{"formula": "NiAs-type PdSb", "case": "(112̄0) surface, 8.1 Å thick film", "xc": "GGA-PBEsol", "calculated bandgap energy [eV]": 0.00, "measured": "bulk PdSb (B8_1, P63/mmc): band gap 0 eV (a metal, no gap)"}
{"formula": "LaNbN₂Cl₂", "sg": "R3m", "xc": "PBE+D3(BJ)", "calculated bandgap energy [eV]": 1.68}
{"formula": "BaSrF4", "sg": "Pmn21", "case": "(100) surface, 8.0 Å film", "xc": "HSE06@PBE", "calculated bandgap energy [eV]": 7.87}
{"formula": "ZrPtGe", "sg": "F-43m", "xc": "HSE06@PBE", "calculated bandgap energy [eV]": 1.44}